## BaSrAg2Te2F2 (P4mm), sulfur-on-tellurium substitution (site 2 of 2), 1 in 8
DFT-r2SCAN results
cell length a: 4.409 angstrom
unit cell dimension c: 9.642 angstrom
⟨d_NN⟩ (dopant site, 4-fold coordination): 2.754 angstrom
relative change in volume per atom: -2.100 %

## yttrium dicarbide (C2/m), neutral carbon monovacancy (next to 2 C), 24-atom cell, Y-rich
SevenNet-0 (machine-learned potential) results
defect formation energy: 0.63 eV